monoclinic zirconium(IV) oxide, substitutional selenium on the oxygen site (Se_O), most stable configuration of each charge state; HSE (remark: not checked against measurements); minimum principal component of the elastic dipole tensor, charge state +2, Fermi level at the valence band maximum (positive for expansion): 12.7 eV; elastic dipole tensor, middle principal component, q = +2, EF at VBM, positive if the defect expands the lattice: 15.6 eV; highest elastic dipole principal value for the defect with charge +2, Fermi level at the top of the valence band (expansion positive): 17.3 eV
gas-phase dissociation ZnEt(SMe)⁺ → ZnEt⁺ + SMe; ωB97M-V//ωB97X-D3(BJ) (remark: not checked against measurements); 0 K dissociation energy: 1.84 eV
OH-terminated α-quartz SiO₂(0001) with 9.7 geminal OH groups per nm², ordered monolayer of the silanetriol C10H7F17O3Si (O-H* + R-Si(OH)3 → O-Si(OH)2R* + H2O, R = 1H,1H,2H,2H-perfluorodecyl); BEEF-vdW on rev-vdW-DF2 geometries (remark: this kind of calculation missed its lab check; the silanes aren't cross-linked); grafting density that minimizes the energy per molecule (candidates 2.44 and 3.25): 2.44 molecules/nm²
gas-phase insertion pathway from Al(CH₃)₂Cl + SiH₂ to Al(SiH₂Cl)(CH₃)₂; r2SCAN-D4//ωB97X-D3(BJ) (remark: the same calculation in ωB97M-V missed its lab check on activation energies); H(TS) − ΣH(isolated starting reactants) at 298 K for step 2 of 2 on the singlet path: -164.2 kJ/mol
lone molybdenum atom on rhodium (111) carrying 25% of a monolayer of chlorine; GGA-PBEsol (remark: the same calculation in r2SCAN+rVV10 missed its lab check on metal adatoms; the added element's arrangement is assumed; one such structure, met by chance); adsorption energy from the free atom, once it has entered or rearranged the surface: -6.371 eV
dissociation of adsorbed CH₃NHC into adsorbed CH₃NC and H on Cu(111); rev-vdW-DF2 (remark: not checked against measurements); ΔE_rxn (species adsorbed separately): -0.03 eV
protonolysis reaction ScCl₃ + (CH₃)₂NNH₂ → Sc(CH₃N(CH₃)NH)Cl₂ + HCl in the gas phase; collision-limit rate theory on CCSD(T)//ωB97X-D3(BJ) (remark: the same calculation in ωB97M-V missed its lab check on rates; no saddle was found, and the real rate may be far lower; the pair may be trapped as a complex); upper limit to log₁₀ k at 100 °C (high-pressure limit, k in cm³ molecule⁻¹ s⁻¹): -10.8; upper limit to log₁₀ k at 200 °C (high-pressure limit, k in cm³ molecule⁻¹ s⁻¹): -10.7; upper limit to log₁₀ k at 300 °C (high-pressure limit, k in cm³ molecule⁻¹ s⁻¹): -10.6; upper limit to log₁₀ k at 400 °C (high-pressure limit, k in cm³ molecule⁻¹ s⁻¹): -10.6
amorphous In-Ga-Zn oxide (In:Ga:Zn = 2:1:1), O atom (neighbours Ga at 1.82 Å (which has 4 O), In at 2.23 Å (6 O), In at 2.24 Å (5 O), Zn at 2.44 Å (5 O)), defect-free, quenched sample 2, 1 eV broadening, energy scale calibrated to ZnO's measured peak; r2SCAN with half a core hole (remark: not checked against measurements; a learned potential made the glass); σ_peak (O K-edge absorption, 1st of 2 peaks): 1.08 Mb; O K-edge absorption cross section at the 2nd of 2 peaks: 0.90 Mb
gaseous SnF3Cl, name: chlorotrifluorotin; ωB97X-D3(BJ); r(Sn-F) (center to ligand): 1.884 Å; Sn–Cl interatomic distance: 2.253 Å; smallest angle between Sn–Cl and Sn–F bonds at the same Sn atom: 111 deg; θ_max(Cl–Sn–F): 112 deg; angle F-Sn-F: 107 deg
hcp Co in P63/mmc, interstitial F, in the lowest form on its migration path; GGA-PBEsol; local magnetic moment on the solute atom: 0.1 μB; defect-induced change in total magnetic moment: 0.3 μB
amorphous InGaZnO4, O atom (bonded to 2 Ga and 1 Zn; 2.65 Å from the defect) at an O vacancy holding one H (charge +1; as H on metal; the missing O was bonded to 1 In, 2 Ga and 1 Zn; nearest metals Zn at 2.0 Å, Ga at 2.2 Å, In at 2.3 Å, Zn at 3.3 Å and Ga at 3.4 Å); r²SCAN (remark: such values missed their lab check; a learned potential made the glass; includes a lasting rearrangement of the glass); ¹⁷O C_Q: 4.34 MHz; EFG asymmetry parameter η: 0.79
amorphous In-Ga oxide (In:Ga = 1:1), O atom (bonded to 1 In and 2 Ga; 3.25 Å from the defect) at interstitial H (charge +1; as a hydroxyl; nearest metals In at 2.6 Å, In at 2.7 Å, Ga at 2.8 Å, In at 2.8 Å and Ga at 2.9 Å); HSE06 on r2SCAN geometries (remark: such values missed their lab check; a learned potential made the glass); ¹⁷O C_Q: 5.18 MHz